Computed values

r²SCAN gives tetragonal Ru₄Rh (I4/m, No. 87) an E_f of 0.1 eV per atom.
GGA-PBEsol gives LaIr2Ga2 (I4/mmm) an E_f of -0.7 eV per atom.
r2SCAN+rVV10 gives orthorhombic BaAg₂ (Cmmm, No. 65) an E_f of -0.3 eV per atom.
BEEF-vdW predicts that monoclinic MnPtSi₂ (P2₁, No. 4) (spins ferromagnetic) (remark: doubtful: it includes the strain energy of another functional's geometry) has an E_f of -0.4 eV per atom.
r²SCAN predicts that tetragonal Pt₅CoAl₄ (P4/mmm, No. 123) has an E_f of -0.8 eV per atom.
GGA-PBEsol gives tetragonal YLuAg₄O₈ (I4̄, No. 82) an E_f of -1.4 eV per atom.
SOGGA predicts that trigonal Ti₆C (P3̄1m, No. 162) has an E_f of -0.2 eV per atom.
rev-vdW-DF2 predicts that cubic TiCo₄Ir (F4̄3m, No. 216) has an E_f of -0.2 eV per atom.
r²SCAN gives Ni4InSn2Sb (Pmm2) an E_f of -0.1 eV per atom.
HSE predicts that tetragonal Ca₂Au₅Al₂ (P4/mmm, No. 123) (remark: doubtful: it includes the strain energy of another functional's geometry) has an E_f of -0.6 eV per atom.
MACE-MPA-0+D3(BJ) (machine-learned potential) gives orthorhombic LuInTe₃ (Cmc2₁, No. 36) an E_f of -0.8 eV per atom.
PET-MAD-S 1.6 (machine-learned potential) gives tetragonal Cs₂SH₂Br₄ (I4/mmm, No. 139) an E_f of -0.6 eV per atom.
PET-MAD-S 1.6 (machine-learned potential) gives orthorhombic InGa₄AlSb₆ (Pmm2, No. 25) an E_f of -0.2 eV per atom.
GGA-PBEsol predicts that orthorhombic Ca₄TiRuO₈ (Cmmm, No. 65) has an E_f of -2.7 eV per atom.
PET-OMat-S+D3(BJ) (machine-learned potential) predicts that LiNbIrAl (F-43m) has an E_f of -0.7 eV per atom.
r²SCAN predicts that Cu4AuIn (C2/m) has an E_f of 0.0 eV per atom.
GGA-PBEsol gives orthorhombic Pb₄SnSe₂Te₃ (Imm2, No. 44) an E_f of -0.4 eV per atom.
r2SCAN+rVV10 predicts that orthorhombic Ti₅Ir₆Al (Immm, No. 71) has an E_f of -1.0 eV per atom.
As measured, CePt (Cmcm) has a formation enthalpy of -207.6 kJ/mol, or -1.076 eV/atom (298 K, high temperature calorimetry). PET-OMat-S (machine-learned potential) gives orthorhombic CePt (Cmcm, No. 63) an E_f of -1.1 eV per atom.
rSCAN predicts that cubic NaLuCo₄O₈ (F4̄3m, No. 216) (remark: doubtful: it includes the strain energy of another functional's geometry) has an E_f of -1.8 eV per atom.
optPBE-vdW predicts that orthorhombic lutetium tantalate (Cmc2₁, No. 36) (remark: doubtful: it includes the strain energy of another functional's geometry) has an E_f of -3.4 eV per atom.
GGA-PBEsol predicts that Fe2TeSe6 (P42/mnm) has an E_f of 0.0 eV per atom.
As measured, ZrO2 (baddeleyite, P21/c) has a formation enthalpy of -258.2 kcal/mol. r²SCAN predicts that rutile-type zirconia (P4₂/mnm, No. 136) has an E_f of -3.7 eV per atom.
rVV10 predicts that triclinic C₅₂H₄₆Se₄ (P1̄, No. 2) has an E_f of 0.0 eV per atom.
PET-OMat-S (machine-learned potential) predicts that TiCu6Al6 (Immm) has an E_f of -0.3 eV per atom.
HSE predicts that triclinic Co₄Pt₆Ni₂CuAu₃ (P1, No. 1) (remark: doubtful: it includes the strain energy of another functional's geometry) has an E_f of -0.2 eV per atom.
GGA-PBEsol gives FeMn (R-3m) (remark: not the ground state; doubtful) an E_f of 0.0 eV per atom.
SevenNet-l3i5 (machine-learned potential) gives Ta6Te (C2/c) an E_f of 0.0 eV per atom.
GGA-PBEsol gives tetragonal Cs₂InH₅ (P4/mmm, No. 123) an E_f of -0.1 eV per atom.
r2SCAN+rVV10 predicts that hexagonal HfSSe (P6₃mc, No. 186) (remark: doubtful: it includes the strain energy of another functional's geometry) has an E_f of -1.5 eV per atom.
SevenNet-0 (machine-learned potential) gives orthorhombic MgZr₃Ir₂NiIn₂ (Amm2, No. 38) an E_f of -0.6 eV per atom.
DFT-LDA gives orthorhombic TiNi₅ (Cmmm, No. 65) (remark: doubtful: it includes the strain energy of another functional's geometry) an E_f of -0.3 eV per atom.